Calculated properties

At the PBEsol level, Hf4NbC5 (I4/m) shows a mean atomic volume of 11.9 A^3/atom.
At the r2SCAN level, the (101̄0) RhPd surface (No. 164) (9.4-Å-thick slab) shows an average nearest-neighbor distance of 2.655 angstrom, a geometric slab thickness excluding atomic radii of 7.830 angstrom and a shortest interatomic contact of 2.587 angstrom.
According to r2SCAN, a neutral sulfur vacancy in a sheet of germanium monosulfide (32-atom host supercell, Ge-rich regime) has an E_f of 2.07 eV.
At the r2SCAN level, neutral copper on the nickel site (site 1 of 2) in CoNi₂Cu (No. 119) (36-site supercell, all Δμ = 0 relative to the elemental phases) shows an E_f of 0.20 eV.
According to MN15, a gallium-for-aluminum substitution (site 6 of 6) in Al₈P₇As (No. 38) (substitution level 1/16) has a theoretical widest gap in the density of states around EF of 3.344 eV and a theoretical E_gap (HOMO-LUMO) of 3.344 eV.
According to PET-OMat-S (machine-learned potential), the (100) surface of Hf5C4N (I4/m) (10.9 Å film) has a specific surface energy of 2.18 J m⁻².
According to r2SCAN, Ge substituting for P (site 1 of 2) in In3PAs2 (Pm) (1 in 4) has a substitutional energy of 1.45 eV.
According to PBEsol+DMFT, an arsenic-for-silicon substitution in Co₃Si (No. 194) (substitution level 1/6) has a largest lasting magnetic moment of any d shell in the paramagnetic regime of 0.288 Bohr magnetons and a maximum short-time (τ = 0) d-shell moment of 1.441 Bohr magnetons.
According to PBEsol, HgZn₅Se₂Te₄ (No. 143) has a bulk elastic modulus of 52 GPa.
At the r2SCAN level, InCu3O2 (Cmce) shows a mean atomic volume of 15.9 A^3/atom.
At the PBEsol level, a copper-for-molybdenum substitution in molybdenum phosphide (No. 156) (substitution level 1/18) (remark: doubtful) shows a substitutional energy of 2.50 eV.
According to PBEsol, the (100) Ca₂Pt₂Ge surface (No. 43) (9.7-Å-thick slab) has a DOS near EF (about ±0.2 eV) of 0.575 states/eV per atom.
At the PBEsol level, Pt₂NiCu₃ (No. 141) shows an elastic modulus C33 of 275.9 GPa, an elastic modulus C44 of 93.40 GPa, a polycrystalline Poisson's ratio ν (Hill average) of 0.362, an aggregate compressional wave velocity VP of 4.648 km s⁻¹, a polycrystalline shear wave velocity of 2.159 km s⁻¹ and a Debye temperature from elastic wave velocities of 311.9 K.
At the EV93 level, the (010) BiAs₃Se₆ surface (No. 11) (7.7-Å-thick slab) shows an electron affinity (EA) of 4.09 eV.
According to r2SCAN+SOC, a neutral yttrium vacancy (12-fold site) in Y₄RuIr (No. 15) (supercell size: 24 atoms) has a DOS near EF (about ±0.4 eV) of 0.690 states/eV per atom.
According to PBE0, GdVO4 (I41/amd) has a largest single-site spin moment (m_max) of 6.884 Bohr magnetons.